Calculated properties

KBr$_2$F$_8$ in #12 | r2SCAN+rVV10 | conduction-band effective mass 5.50 m0
CdGaSbSe in #160 | r2SCAN+rVV10 shifted to the HSE06 gap | static refractive index n(0) 3.08 | clamped-ion dielectric permittivity ε(∞) 9.49 | 589 nm refractive index 3.43 | long-wavelength birefringence 0.144 | birefringence at 589 nm 0.022 | absorption threshold for vertical transitions at α = 1 μm⁻¹ 1.08 eV
C3H2F3N in P212121 | r2SCAN+rVV10 | m$_h$* along c 9.7 m0 | m*$_h$,b 23 m0 | m*$_h$,a 44 m0
Tl$_2$UZrO$_6$ in #225 | r2SCAN + spin-orbit coupling | spin splitting of the valence band 0.00 meV | linear spin-splitting coefficient for holes 0.00 eV Å | conduction-electron spin splitting 0.00 meV | spin-splitting strength α in the conduction band 0.00 eV Å
Ag$_6$Br$_5$Cl in #156 | r2SCAN+rVV10 shifted to the HSE06 gap | refractive index for 589 nm light polarised normal to the c axis 2.11 | refractive index n in the crystallographic c direction at λ = 589 nm 2.23
LiTlPdO4 in Imma | r²SCAN | formation energy from the elements -1.0 eV/atom
C6H9N3O2 in P21 | r2SCAN+rVV10 | formation energy from the elements -0.3 eV/atom
TlAuHfTe$_3$ in #11 | r2SCAN+rVV10 | calculated electronic band gap 0.5 eV
SrAs in #187 | r2SCAN+rVV10 | m*$_{DOS}$ (electrons) 0.32 m0 | electron effective density of states (Nc) at 300 K 4.6e+18 cm^-3 | CB1–CB2 separation 2.26 eV | m$_h$ 0.67 m0 | m*$_{DOS}$,h 1.1 m0 | N$_V$ (300 K) 2.7e+19 cm^-3
Cs$_2$CeNp$_3$O$_{12}$ in #166 | r²SCAN | Np–O nearest-neighbor distance 1.98 Å | Ce–O nearest-neighbor distance 2.24 Å | Cs–O nearest-neighbor distance 3.44 Å
La3SnTe2 in Immm | r2SCAN+rVV10 | unscreened free-carrier plasma energy ħω_p 3.23 eV | minimum unscreened plasma energy over polarizations 3.09 eV | energy of the lowest-lying plasmon 0.86 eV | width of the transparency window above the plasmon 0.00 eV | solar absorptance at zero transmittance 63 % | daylight transmittance of a 10 nm film 42 %
LiBiBr4 in C2/m | r2SCAN+rVV10 | average volume of lithium atoms by Bader partitioning 4.0 Å3 | average volume of bismuth atoms by Bader partitioning 21.7 Å3 | average volume of bromine atoms by Bader partitioning 38.2 Å3